Computed values

GGA-PBEsol gives Ir4Sb4Se3S (space group R3) a formation energy referenced to the P213 phases of IrSbSe and IrSbS of 8.670 meV/atom.
LDA predicts that Ir4Sb4SeS3 (space group R3) (remark: doubtful: it includes the strain energy of another functional's geometry) has a formation energy referenced to the P213 phases of IrSbSe and IrSbS of 9.107 meV/atom.